Y8C3NSe4 in R-3m by PET-MAD-S 1.6 (machine-learned potential) => formation energy per atom -1.60 eV/atom